{"formula": "rhombohedral YbSrPBr", "sg": "R3m", "xc": "r²SCAN+rVV10", "average volume per atom [Å3/atom]": 27.8}
{"formula": "C15H15N5O3Zn", "sg": "P-1", "xc": "r²SCAN+rVV10 shifted to the HSE06 gap", "static refractive index n(0)": 1.75, "ε_inf": 3.06, "589 nm refractive index": 1.80, "optical birefringence (λ → ∞)": 0.331, "birefringence (λ = 589 nm)": 0.397, "Abbe number": 16}
{"formula": "tetragonal zirconium molybdenum nitride ZrMoN", "sg": "P4/nmm", "xc": "r²SCAN", "modulus of elasticity in shear [GPa]": 145, "Young's modulus (Y) [GPa]": 366, "lateral contraction ratio ν": 0.26, "density [g/cc]": 8.27, "K [GPa]": 257, "A^U": 0.17}
{"formula": "cubic Cs4O12Cl", "sg": "Im-3", "xc": "r²SCAN", "O–O nearest-neighbor distance [Å]": 1.26, "nearest-neighbour Cs–O distance [Å]": 3.10, "nearest-neighbour Cs–Cl distance [Å]": 3.96}
{"formula": "rhombohedral C3H9In", "sg": "R-3", "xc": "r²SCAN+rVV10 shifted to the HSE06 gap", "direct optical absorption onset E_onset at 1 μm⁻¹ [eV]": 5.17, "computed optical absorption onset relative to Eg [eV]": 0.16, "direct optical absorption onset E_onset at 10 μm⁻¹ [eV]": 5.38, "α at 589 nm (direct transitions only) [per μm]": 0.00, "theoretical maximum power conversion efficiency of a 0.5 μm thick solar cell from direct absorption [%]": 0.0}
{"formula": "trigonal intermetallic CaAgAu2Al2", "sg": "P-3m1", "xc": "r²SCAN", "average volume per atom [Å3/atom]": 19.7}
{"formula": "monoclinic intermetallic BaMg3Al2", "sg": "C2/m", "xc": "r²SCAN", "Vzz(Ba) [×10²¹ V/m²]": 3.18, "EFG asymmetry parameter η at the Ba site": 0.67, "absolute value of the nuclear quadrupole coupling constant of barium [MHz]": 18.1, "highest nuclear quadrupole resonance frequency of barium [MHz]": 9.74}
{"formula": "orthorhombic intermetallic Nd3Zn11", "sg": "Immm", "xc": "r²SCAN", "hyperbolic bandwidth [eV]": 0.00, "interband ε2 averaged over 800–2500 nm": 44}
{"formula": "cubic CmAg5", "sg": "F-43m", "xc": "r²SCAN", "N_6d(EF) of curium in states/(eV·Cm atom)": 1.18, "N_5f(EF) of curium in states/(eV·Cm atom)": 0.17, "Ag 4d partial density of states at the Fermi level per eV per Ag atom": 0.059}
{"formula": "Cs5AtBr4", "sg": "Immm", "xc": "r²SCAN+rVV10", "effective mass of electrons [m_0]": 0.37}
{"formula": "trigonal HoSrIO6", "sg": "P-31c", "xc": "r²SCAN", "electron density-of-states effective mass [m_0]": 0.69, "conduction band effective density of states Nc at room temperature [per cm³]": 1.4e+19, "energy difference between the first and second conduction bands [eV]": 0.36, "effective hole mass [m_0]": 5.7, "valence-band density-of-states effective mass [m_0]": 8.7, "effective density of states at the valence band edge at room temperature [per cm³]": 6.5e+20}
{"formula": "Nb2CuZn", "sg": "P4/mmm", "xc": "r²SCAN", "ε2 at 3 eV excluding the intraband (Drude) term": 19, "ε2 at 5 eV excluding the intraband (Drude) term": 6.5}
{"formula": "triclinic strontium zinc fluoride SrZnF6", "sg": "P-1", "xc": "r²SCAN", "valence-band separation Ev1 − Ev2 within the VBM spin channel [eV]": 0.57, "magnitude of the VBM offset between spin channels [eV]": 0.23}
{"formula": "monoclinic potassium uranium selenide K2USe3", "sg": "C2/m", "xc": "r²SCAN+rVV10", "uranium site moment [μB]": 2.06}
{"formula": "orthorhombic intermetallic CaMg7Cu5", "sg": "Imm2", "xc": "r²SCAN", "average volume per atom [Å3/atom]": 17.7}
{"formula": "triclinic C17H13ClN2O", "sg": "P-1", "xc": "r²SCAN+rVV10", "Vzz(O) [×10²¹ V/m²]": 20.3, "EFG asymmetry parameter η at the O site": 0.71, "absolute value of the nuclear quadrupole coupling constant of oxygen [MHz]": 12.6, "highest nuclear quadrupole resonance frequency of oxygen [MHz]": 3.49, "Vzz(Cl) [×10²¹ V/m²]": 34.9, "EFG asymmetry parameter η at the Cl site": 0.11}
{"formula": "monoclinic barium silver niobium sulfide BaAgNbS4", "sg": "P21/m", "xc": "r²SCAN+rVV10", "average QTAIM charge of Ag [e]": 0.43, "average QTAIM charge of Ba [e]": 1.53, "average QTAIM charge of Nb [e]": 1.90, "average QTAIM charge of S [e]": -0.96}
{"formula": "triclinic gadolinium aluminum oxide Gd4Al4O11", "sg": "P1", "xc": "r²SCAN", "maximum spin moment within an atomic sphere [μB]": 6.87}
{"formula": "CaMg2Cu2Si2", "sg": "R-3m", "xc": "r²SCAN", "ε2 at 3 eV excluding the intraband (Drude) term": 19, "ε2 at 5 eV excluding the intraband (Drude) term": 7.0}
{"formula": "sibirskite (CaBO3H)", "xc": "HSE06", "computed minimum direct band gap [eV]": 6.85, "bandgap calculated with spin–orbit coupling (SOC) [eV]": 6.85}
{"formula": "tetragonal intermetallic SrLa2YFe", "sg": "P4/mmm", "xc": "r²SCAN", "number of electrons outside the atoms per formula unit": 0.05}
{"formula": "hexagonal intermetallic MgAgGa", "sg": "P-6m2", "xc": "r²SCAN", "ε2 at 3 eV excluding the intraband (Drude) term": 10, "ε2 at 5 eV excluding the intraband (Drude) term": 2.3}
{"formula": "monoclinic intermetallic CaNiCu", "sg": "Cm", "xc": "r²SCAN", "plasma energy [eV]": 4.25, "root-mean-square Fermi velocity [×10⁵ m/s]": 4.91, "ρ0 × λ [×10⁻¹⁶ Ω m²]": 14.1, "minimum plasma frequency [eV]": 3.77, "maximum Drude plasma frequency [eV]": 4.58, "ρλ product along the best axis [×10⁻¹⁶ Ω m²]": 11.7}
{"formula": "triclinic intermetallic Rh7Ir4Pt", "sg": "P-1", "xc": "r²SCAN", "avg. Bader vol. (Rh) [Å3]": 13.2, "avg. Bader vol. (Ir) [Å3]": 14.9, "avg. Bader vol. (Pt) [Å3]": 15.6}
{"formula": "SrCeS2F", "sg": "P4/nmm", "xc": "r²SCAN", "net magnetic moment μ [μB/atom]": 0.00}
{"formula": "tetragonal copper mercury manganese selenide Cu2HgMnSe4", "sg": "I-42m", "xc": "r²SCAN", "Vzz(Cu) [×10²¹ V/m²]": -0.41, "EFG asymmetry parameter η at the Cu site": 0.00, "absolute value of the nuclear quadrupole coupling constant of copper [MHz]": 2.20, "highest nuclear quadrupole resonance frequency of copper [MHz]": 1.10, "Vzz(Mn) [×10²¹ V/m²]": -2.02, "EFG asymmetry parameter η at the Mn site": 0.00}
{"formula": "triclinic calcium cobalt platinum oxide Ca2CoPtO6", "sg": "P-1", "xc": "r²SCAN+U", "net magnetic moment μ [μB/atom]": 0.00}
{"formula": "Dy2Ni12P7", "sg": "P-6", "xc": "r²SCAN", "CIELAB lightness": 73, "CIELAB a*": 1, "b*": 6, "chroma C*": 6}
{"formula": "orthorhombic intermetallic Pt3Cu2Al", "sg": "Cmmm", "xc": "r²SCAN", "nearest-neighbour Pt–Al distance [Å]": 2.58, "nearest-neighbour Pt–Cu distance [Å]": 2.60}
{"formula": "Sc5Fe2Au", "sg": "I4/mcm", "xc": "r²SCAN", "density of states at the Fermi energy [per eV per atom]": 0.69}
{"formula": "monoclinic intermetallic Sc2Pt2Ga3Sn", "sg": "Cm", "xc": "r²SCAN", "ρλ figure of merit along the worst transport axis [×10⁻¹⁶ Ω m²]": 36.9}
{"formula": "orthorhombic cesium mercury neptunium chloride Cs2HgNpCl6", "sg": "Pmmn", "xc": "r²SCAN+rVV10", "abs(m_spin) on Np (SOC) [μB]": 2.72, "total ms (with SOC) [μB per formula unit]": 2.87}